DFT results

According to DFT-LDA, elemental bismuth-I (112̄0) (slab thickness = 4.6 Å) (remark: doubtful: it includes the strain energy of another functional's geometry) has a surface energy σ of 0.38 J/m^2. In experiments on Bi (phase not stated), the mean surface energy is 0.55 J/m² (523 K, approximate value).

According to PET-MAD-S 1.6+D3(BJ) (machine-learned potential), strontium hafnium oxide (100) in Pnma (slab thickness = 5.8 Å) has a surface energy σ of 1.52 J/m^2.

According to PET-OMat-S (machine-learned potential), the (010) surface of TlAlPAs in Pm (6.2 Å film) has a surface energy σ of 0.47 J/m^2.

According to DFT (PBEsol), Al₂NP (112̄0) in P3m1 (slab thickness = 3.5 Å) has a surface energy σ of 0.50 J/m^2.

According to DFT (PBEsol), TaNbO₅ (010) in P2₁/m (slab thickness = 7.7 Å) has a surface energy σ of 0.68 J/m^2.

At the DFT-LDA level, rutile-type iridium(IV) oxide (001) (slab thickness = 4.8 Å) shows a surface energy σ of 3.51 J/m^2.

According to DFT (PBEsol), PtNiSi (110) in F4̄3m (slab thickness = 7.8 Å) has a surface energy σ of 1.78 J/m^2.

According to RPBE, Ga₂AlN₃ (112̄0) in P3m1 (slab thickness = 9.5 Å) (remark: doubtful: it includes the strain energy of another functional's geometry) has a surface energy σ of 1.67 J/m^2.

At the DFT (PBE) level, RuNiSi₄ (101) in P4/mmm (slab thickness = 12.8 Å) shows a surface energy σ of 0.98 J/m^2.

At the rigid-ion Morse (force field) level, MgZn₃O₄ (010) in Cm (slab thickness = 6.5 Å) shows a surface energy σ of 1.27 J/m^2.

According to PET-OMAD-S (machine-learned potential), HfTaNbC₃ (010) in Imm2 (slab thickness = 11.2 Å) has a surface energy σ of 1.68 J/m^2.

According to PET-OMAD-S (machine-learned potential), the (010) surface of ScNbSi2 in Pmc21 (5.2 Å film) has a surface energy σ of 1.92 J/m^2.